First-principles data

crystal	space group	case	functional	remark	formation energy relative to that of interstitial B next to a vacancy of Ti [eV]
TiSi (titanium monosilicide)	Pnma	rearranged defect that replaces one Ti with B	PBEsol	not checked against measurements	-0.43